crystal, space group, case, functional, remark, result
amorphous InGaZnO4 of low density (4.75 g/cm³), -, "O atom (bonded to 1 Ga and 2 Zn; 3.33 Å from the defect) at interstitial H (charge +1; as a hydroxyl; nearest metals Ga at 2.4 Å, Zn at 2.5 Å, Zn at 2.7 Å, Zn at 2.7 Å and Zn at 3.2 Å)", DFT (r2SCAN), "not checked against measurements; a learned potential made the glass; without the cell's charged background, about 0.2 eV higher per unit of positive charge; with the core hole its sign may differ", initial-state O 1s core-level shift (CLS) from the mean O binding energy in the defect-free film 0.20 eV; initial-state oxygen 1s core-electron binding energy minus that of the same atom without the defect 0.19 eV
pristine Ru(0001), -, "reaction C7H5O* + H2O → benzaldehyde + OH* at a full inhibitor layer of benzaldehyde (bound by benzaldehyde → C7H5O* + ½ H2; 2.5 per nm²), 1.57 nm² supercell", r²SCAN+rVV10, this method missed its lab check on layers' densities and losses, "ETS − E(separated reactants) 0.54 eV; reaction energy with the products still adsorbed, referenced to the separated reactants -1.08 eV; reaction energy to the fully separated products, referenced to the separated reactants 2.72 eV; energy of desorption of the volatile product 3.80 eV"
"Si(111), with one H on each top Si atom", -, "etch step (*Si)GeHF2 + HF(g) → *SiH + GeHF3(g) (HF breaking the last Ge-Si back bond), 1.15 nm² cell", rev-vdW-DF2//r²SCAN+rVV10, r2SCAN+rVV10 missed its lab check on barriers, ΔE‡ relative to the adsorbed reactants 1.79 eV; relative TS energy (separated reactants = 0) 1.45 eV; reverse activation energy relative to the adsorbed products 1.59 eV
elementary step N₂H₄* + Cl* → NH₂NH* + HCl* on Rh(211), -, -, harmonic transition-state theory on rev-vdW-DF2, this method missed its lab check on barriers; freeing the products takes more than this barrier; a reactant or product has no intact minimum, log10 of the forward reaction rate per site in s⁻¹ at unit coverages and 200 °C -2.5; log10 of the forward reaction rate per site in s⁻¹ at unit coverages and 300 °C 0.5; log10 of the forward reaction rate per site in s⁻¹ at unit coverages and 400 °C 2.5
monoclinic ordered Hf₀.₅Zr₀.₅O₂, #7, "V_{Zr}-Hᵢ, polar orthorhombic phase, Hf and Zr in alternate (001) planes, charge -1, atom: Zr with 6 O at 2.00 to 2.27 Å, 3.7 Å from the defect", PBEsol ΔSCF on r²SCAN geometries, "such values missed their lab check, which had only other elements", ΔEB(Zr 3d) relative to the perfect crystal -0.07 eV
hexagonal tantalum mononitride (TaN), #189, "Ta vacancy migration, host-atom diffusion", DFT (r2SCAN), not checked against measurements; activation energies built on it missed their lab check, barrier to migration parallel to the (001) plane 3.46 eV; upper limit on the migration energy for diffusion in all three dimensions 4.03 eV
amorphous In-Zn oxide (In:Zn = 2:1), -, "In atom (bonded to 5 O; 2.68 Å from the defect) at an O vacancy (charge +2; the missing O was bonded to 3 In and 1 Zn; nearest metals Zn at 1.9 Å, In at 2.3 Å, In at 2.6 Å, In at 2.7 Å and In at 3.2 Å)", HSE06 on r²SCAN geometries, "such values missed their lab check, which had only other elements; a learned potential made the glass", nuclear quadrupole interaction constant C_Q(¹¹⁵In) 282 MHz
reactant complex of the gas-phase reaction HfCpCl3 + Si(OSiH3)3 → HfCpCl2 + SiCl(OSiH3)3, -, "doublet; second reactant: a molecular model of an E′ centre, which is a threefold Si with an unpaired electron; surface modeled: silica", ωB97M-V//ωB97X-D3(BJ), not checked against measurements; strong spin-orbit coupling is left out, H − H(separated reactants) at 298 K -55.9 kJ mol⁻¹
amorphous In-Ga-O with In:Ga = 2:1, -, "O atom (bonded to 1 In and 3 Ga; 2.69 Å from the defect) at interstitial H (charge +1; as a hydroxyl; nearest metals Ga at 2.5 Å, Ga at 2.6 Å, In at 2.7 Å, In at 2.8 Å and In at 2.9 Å)", DFT (r2SCAN), such values missed their lab check; a learned potential made the glass, ¹⁷O quadrupolar coupling constant C_Q -2.56 MHz; EFG tensor asymmetry 0.80
"freestanding (010)-oriented HfO₂ thin film 6 cation layers thick, cut from the ferroelectric orthorhombic Pca2_1 phase", -, "biaxially strained by -3%, bare surfaces, polar axis [001]", one-shot HSE06 on r²SCAN+rVV10 orbitals and geometries, not checked against measurements; the k-mesh can miss a band edge, ionisation energy I (mean of top and bottom faces) 8.53 eV; average electron affinity (EA) of the top and bottom surfaces 3.12 eV; calculated band gap Eg (counting any surface states) 5.41 eV
α-cristobalite SiO₂(101) surface with 4.9 single silanol groups per nm², -, "C atom (bonded to 3 H and In; one of 3 alike) of intact adsorbed InMe3, at a coverage of 0.61/nm²", r²SCAN on r²SCAN+rVV10 geometries, -, "ground-state partial charge on C from Bader analysis -0.34 e; Bader charge on C in the core-hole state, including the charge of the hole -1.19 e; gain in QTAIM electron population of the adsorbate due to the core hole (exaggerates the charge transfer) 0.07; difference between the highest and lowest initial-state C 1s shifts of like atoms 0.10 eV"
Sc-substituted wurtzite GaN (50% of all cation sites) with substitution limited to every second c-plane cation layer, -, "σ = 0, Ga₂₄Sc₂₄N₄₈ cell, uniform +P → layered hexagonal → −P switching", DFT-PBEsol, the same calculation in r2SCAN+rVV10 missed its lab check; real films switch at far lower fields, "intrinsic coercive field from the maximum slope of the switching path, forward 12.8 MV/cm; intrinsic coercive field from max. dE/dP along the path, backward switching 12.9 MV/cm"
In substituting for one Cu atom at a depth of 3.7 Å in Cu(110), -, -, rev-vdW-DF2, this method missed its lab check on pure metals, "substitutional incorporation energy (In source: gaseous InH₃ minus 3/2 H₂, Cu sink: crystalline Cu) -1.71 eV"
"TiN (100), bare", -, "reaction SiMe3Cl → SiMe3* + Cl* (SiMe3Cl = chlorotrimethylsilane), in-plane cell area 1.16 nm², pressure of the gas 10 Pa", transition-state theory on optB88-vdW//r²SCAN+rVV10, "r2SCAN+rVV10 missed its lab check on sticking probabilities; its electronic state is in doubt; the product can fall back, so it assumes a further step that takes 1 s", "lg(r_net / s⁻¹) per site, competing pathways excluded, T = 150 °C -2.6; lg(r_net / s⁻¹) per site, competing pathways excluded, T = 250 °C -4.2; lg(r_net / s⁻¹) per site, competing pathways excluded, T = 350 °C -5.4; lg(r_net / s⁻¹) per site, competing pathways excluded, T = 450 °C -6.4"
clean RuAl(110) slab, -, "surface Ru atom (bonded to 6 Al and 4 Ru, and to S of the adsorbate; 0.1 Å above the adsorbate-free surface's top heavy atom; one of 2 alike) beside reacted COS (split into CO (on Ru) and S (on Al and Ru)), at a coverage of 1.00/nm²", r²SCAN ΔSCF on r²SCAN+rVV10 geometries, "its lab check passed, but had no case like this; other products may be lower", Ru 3d5/2 core-level shift with respect to the substrate line 0.32 eV; ΔBE_initial(Ru 3d5/2) vs. substrate peak 0.40 eV; final-state component of the Ru 3d5/2 CLS (referenced to the substrate line) -0.08 eV
bare Mo(110), -, "reaction [C4H9S]* + MoOF4 → F* + [C4H9S]MoOF3* at a full inhibitor layer of butanethiol (bound by BuSH → C4H9S* + ½ H2; 5.9 per nm²), 1.54 nm² cell, gas at 10 Pa", transition-state theory on optB88-vdW//r²SCAN+rVV10, "not checked against measurements; from a constrained structure, not a true saddle; the adsorbed precursor is ionized, so this holds only at about one per cell; the product can fall back, so it assumes a further step that takes 1 s; the top may be a constrained point on the way into the layer; with estimated vibrations", "lg(r_net / s⁻¹) per site, competing pathways excluded, T = 250 °C -10.8; lg(r_net / s⁻¹) per site, competing pathways excluded, T = 400 °C -11.3; lg(r_net / s⁻¹) per site, competing pathways excluded, T = 550 °C -11.7"